ordered Ga0.25Al0.75N in C2/m, under an applied pressure of 12 GPa / PBEsol / wavenumber of the lowest-lying optical phonon at the Brillouin zone centre (negative if imaginary) 210.1 cm^-1 / average lattice thermal conductivity at room temperature 36.47 W m-1 K-1 / isotopically pure lattice thermal conductivity κ_pure at room temperature, averaged over x, y and z 36.82 W m-1 K-1
ordered Cd0.25Hg0.25Zn0.5S in Cm, under an applied pressure of 6 GPa / Stillinger-Weber (force field) (remark: without LO-TO splitting) / ω_max(Γ) 484 cm^-1
Rb4Li2BiSb in Amm2, -1.5% uniaxial strain parallel to [001] / LDA / theoretical energy gap 0.44 eV
Co3NiRu4 in Im-3m, on the lattice of Co3NiMn4 / HSE06 / magnetic moment 1.97 μB per atom